DFT results

## hydroxylated bixbyite Y<sub>2</sub>O<sub>3</sub>(111) substrate with 3.1 × 10¹⁴ bridging OH groups/cm², In atom (in C2H6In; bonded to 2 C, and to 2 O of the surface) of the adsorbed product of the step O-H* + InMe3 → O-InMe2* + CH4, surface coverage 0.52 nm⁻²
HSE06 ΔSCF on r²SCAN+rVV10 geometries results
remark: not checked against measurements; the product may have lower forms
XPS chemical shift of In 3d5/2 referenced to In bound to 3 C in gaseous In(CH3)3: -2.08 eV

## bare bixbyite In2O3(111), surface In atom (bonded to 5 O, and to O of the adsorbate; 0.9 Å below the adsorbate-free surface's top heavy atom) beside intact adsorbed EtOH, coverage 0.56 per nm²
HSE06 ΔSCF on r²SCAN+rVV10 geometries results
In 3d5/2 BE shift from the substrate signal: -0.08 eV

## hydroxylated rutile SnO<sub>2</sub>(110) slab, 4.7 terminal OH and 4.7 μ-OH per nm², In atom (in C2H6In; bonded to 2 C, and to 2 O of the surface) of the adsorbed product of the step O-H* + InMe3 → O-InMe2* + CH4, surface coverage 0.78 nm⁻²
r²SCAN ΔSCF on r²SCAN+rVV10 geometries results
remark: not checked against measurements; the product may have lower forms
XPS chemical shift of In 3d5/2 referenced to In bound to 3 C in gaseous In(CH3)3: -0.63 eV
initial-state core-level binding-energy shift of In 3d5/2 relative to In bonded to 3 C in TMI gas: 0.44 eV
core-hole screening contribution to the In 3d5/2 BE shift, referenced to In bonded to 3 C in gaseous TMI: -1.07 eV